| Compound | Symmetry | System | Theory | Result |
|---|---|---|---|---|
| tetragonal Cu<sub>3</sub>Ru<sub>2</sub>Mo<sub>3</sub> | P-4m2 | - | BEEF-vdW | N(E) within ~0.2 eV of E<sub>F</sub> 0.833 states/eV per atom |
| cubic VCsP<sub>2</sub> | Fd-3m | - | DFT (PBEsol) | N(E) within ~0.2 eV of E<sub>F</sub> 0.480 states/eV per atom; isotropic shear modulus μ (Hill approximation) 2.97 GPa; Young's modulus (Voigt–Reuss–Hill average) 8.73 GPa; second-order elastic constant C<sub>11</sub> 49.05 GPa; second-order elastic constant C<sub>12</sub> 46.77 GPa; second-order elastic constant C<sub>44</sub> 5.52 GPa |
| trigonal ZrHfO | P3m1 | +3.6% [0001]/[1-100] shear strain | DFT-LDA | N(E) within ~0.2 eV of E<sub>F</sub> 0.301 states/eV per atom; mean Fermi speed 4.910 10⁵ m/s; strain energy per atom 6.015 meV per atom; shearing stress 3.517 GPa |
| Ti2MoPd | P4/mmm | - | LAK | N(E) within ~0.2 eV of E<sub>F</sub> 0.669 states/eV per atom; mean Fermi speed 3.545 10⁵ m/s |